Sc₅SnTe₅ (C2/m), (100) surface plane, d_slab = 12.2 Å
functional: r²SCAN+SOC
remark: doubtful: it includes the strain energy of another functional's geometry
γ_surf: 1.01 J m⁻²

TlPS₃ (Immm), (110) surface plane, d_slab = 20.5 Å
functional: optB88-vdW
remark: doubtful: it includes the strain energy of another functional's geometry
γ_surf: 0.19 J m⁻²

In₆AlGa₃P₄As₆ (Pm)
functional: HSE06 hybrid DFT
mean Ga–neighbor distance (4 nearest neighbors): 2.490 angstrom
mean Al–neighbor distance (4 nearest neighbors): 2.469 angstrom

SrSO3 (P21/m), (010) surface, 7.9 Å film
functional: HSE06@PBE
calculated energy band gap: 5.20 eV

Li₂CaHfF₈ (I-4), neutral interstitial H atom, simulation box of 24 atoms
functional: r²SCAN+rVV10
net spin magnetization integrated over the cell: 1 Bohr magnetons
highest spin moment of any atom: 0.719 Bohr magnetons

TiAgCuAl (P4mm), (110) surface, 4.0 Å film
functional: TM
electronic density of states near the Fermi level (within about 0.2 eV): 1.106 states/eV per atom

YIr₂P₂ (P4/nmm), (100) surface plane, d_slab = 6.1 Å
functional: r2SCAN meta-GGA
γ_surf: 1.38 J m⁻²

Hf₂ZnSi, (010) surface slab, approximately 9 Å thick, indexed in the ordered unit cell, with Hg on the outermost Zn sites
functional: GGA-PBEsol
electronic density of states near the Fermi level (within about 0.2 eV): 0.892 states/eV per atom